First-principles data

At the DD-RSH-CAM level, P on S's site in HfS3 (P21/m) (site 2e at 0.03 0.25 0.83) shows a (0/-) acceptor level above the valence band of 1.43 eV and a (0/-) acceptor level below the conduction band of 0.82 eV. At the DD-RSH-CAM level, a missing oxygen atom in ordered Hf0.875Zr0.125O2 (P1) (site 1a at 0.19 0.55 0.4) shows a (2+/+) double donor level above the valence band of 4.29 eV, a (2+/+) double donor level below the conduction band of 2.67 eV, a (+/0) donor level above the valence band of 4.81 eV and a (+/0) donor level below the conduction band of 2.14 eV.